DFT results

With DD-r2SCAN, we obtain for O-site N in monoclinic hafnium(IV) oxide (on the O site with 3 Hf neighbours at a mean 2.08 Å, net spin 1 μB at charge +4 and 0 μB at charge +3, in a metastable form at charge +4) (remark: it has rearranged away from the named sites; one charge is never the lowest (negative U); the host also self-traps holes; such values missed their lab check) a vertical emission energy if radiative (hole capture at charge +3) of 0.18 eV and a vertical photoionization energy (hole release from charge +4) of 3.06 eV.